DFT results

With DFT (r2SCAN), we obtain for Mo3Se2S4 (space group C2/c) an E_f of -0.90 eV/atom.

With DFT (LDA), we obtain for AgAuI2 (space group C2) an E_f of -0.02 eV/atom.

Calculations on SrSnGeSe3S (space group Cc, No. 9) with r²SCAN+rVV10 yield an E_f of -1.00 eV/atom.

Calculations on K2LiAlH3F3 (space group R-3m, No. 166) with r²SCAN+rVV10 yield an E_f of -1.96 eV/atom.